Calculations on orthorhombic SbNbF$_{8}$ (space group Cmmm) with optB88-vdW yield a m$_{h}$* (harmonic average over directions) of 1.981 m_e.